{"formula": "the aqueous cleavage of the Ge-N bond of GeF3-NH2 (a cluster model of the oxidised surface of a nitride of Ge) by acid hydrolysis with H3O⁺", "case": "3 further explicit waters, etchant at 1 mol/L, associative path", "xc": "LC-ωPBE-D3(BJ)/SMD//B3LYP-D4", "remark": "this method missed its lab check", "free energy of the fourth TS referenced to the isolated reactants, Ge-N breaking, 2 H transferred, T = 25 °C [kJ/mol]": 40.4, "Gibbs free energy change from the separated reactants to the product complex at 25 °C [kJ/mol]": -60.7}